{"formula": "InCr2Te4", "sg": "Fd-3m, no. 227", "xc": "r2SCAN+rVV10", "bulk modulus [GPa]": 53}
{"formula": "Ca3Ru4Ge4", "sg": "I-43m, no. 217", "xc": "r2SCAN", "bulk modulus [GPa]": 117}
{"formula": "BaMgCr2O8", "sg": "P-3m1", "xc": "r2SCAN", "bulk modulus [GPa]": 64}
{"formula": "Nb2Co3Rh3", "sg": "Pmmm, no. 47", "xc": "r2SCAN", "bulk modulus [GPa]": 222}